DFT results

| Crystal | System | Method | Result |
|---|---|---|---|
| h-boron nitride | substitutional C impurity at the B site, at the measured lattice, charge 0, spin 1/2, about C3v symmetry, nucleus: B with 3 N at 1.44 to 1.45 Å, 4.33 Å from the atom with the most spin, mean of 3 alike | HSE | ¹¹B quadrupolar coupling constant CQ 3.68 MHz; ηQ 0.01; spin density integrated over the atom's Voronoi cell 0.007 electrons; net p-electron spin within the atom's projector augmented-wave sphere 0.004 electrons |
| 4H-carborundum | substitutional B impurity at the Si site neighboring a substitutional O impurity at the C site, 4H polytype, charge 0, spin 1/2, on the hexagonal site of C and the quasi-cubic site of Si, about Cs symmetry, nucleus: B with 3 C at 1.65 Å, part of the defect and with the most spin | HSE | ¹¹B quadrupolar coupling constant CQ 2.46 MHz; ηQ 0.02; spin density integrated over the atom's Voronoi cell 0.272 electrons; l = 0 projected spin population in the atom's PAW sphere 0.013 electrons; net p-electron spin within the atom's projector augmented-wave sphere 0.135 electrons |